At the B3LYP-D4/C-PCM with no outer waters level, [Pt(C$_{2}$H$_{3}$O$_{2}$)(OH)$_{3}$(H$_{2}$O)$_{2}$] (solvent: water) (octahedral, singlet, ligand bound by 1 carboxyl O; ligand, in any protonation state: acetate) shows a Pt–O(carboxyl) distance of 2.065 Å, a shortest Pt–OH bond length of 1.958 Å, a maximum Pt–O bond length to a hydroxide ligand of 1.975 Å, a distance from Pt to the nearest coordinated water oxygen of 2.091 Å and a longest Pt–OH2 bond length of 2.108 Å.